First-principles data

With ωB97X-D3(BJ), we obtain for the gas-phase ligand exchange Sc(N(CH3)2)3 + Zn(C2H5)2 → Sc(N(CH3)2)2(C2H5) + Zn(N(CH3)2)(C2H5) a Sc-N distance (reacting bond in the first reactant) of 2.00 Å, a Sc-N Mayer bond order (reacting bond in the first reactant) of 0.88, a Hirshfeld charge on the Sc in the first reactant of 0.68 e, a Zn-C distance (reacting bond in the second reactant) of 1.96 Å, a Zn-C Mayer bond order (reacting bond in the second reactant) of 0.97 and a Hirshfeld charge on the Zn in the second reactant of 0.48 e.